clean CoSi₂(111) surface with Si–Co–Si trilayer termination, C atom (in C8H21N2Si; bonded to N and 3 C; C-N 1.48 Å, C-C 1.52 to 1.53 Å) of reacted SiH2(NHtBu)2 (split into C8H21N2Si (on Co and Si) and H (on Co and Si)), coverage 0.91 × 10¹⁴ cm⁻² / r2SCAN ΔSCF on r2SCAN+rVV10 geometries (remark: not checked against measurements; other products may be lower) / initial-state part of the C 1s shift (relative to C bonded to N and 3 C in gaseous SiH2(NHtBu)2, after adding the adsorbate-free surface's work function) 1.41 eV
amorphous Al2O3 with 7.2 OH per nm², C atom (in CHO2; bonded to H and 2 O) of reacted HCOOH (split into CHO2 (on Al) and H (on O)), coverage 0.90 per nm² / r2SCAN ΔSCF on r2SCAN+rVV10 geometries (remark: not checked against measurements; one small patch, and a learned potential made the glass; the surface is metastable, as it has a lower form; other products may be lower) / initial-state part of the C 1s shift (relative to C bonded to H and 2 O in gaseous HCOOH) 0.00 eV